Simulation summary

| Compound | System | Functional | Remark | E_sol vs. SrO (rock salt, consumed) and ZrO₂ (monoclinic, released) [eV per Sr] |
|---|---|---|---|---|
| slab model of the monoclinic ZrO₂ (1̄11) surface (P21/c, free-standing, 6 cation layers) | each face with 2 H₂O taken up, 1 Sr-for-Zr substitution plus 1 O vacancy per 44 Å² cell, dopants in the slab center | r²SCAN on r²SCAN+rVV10 geometries | not checked against measurements | 1.464 |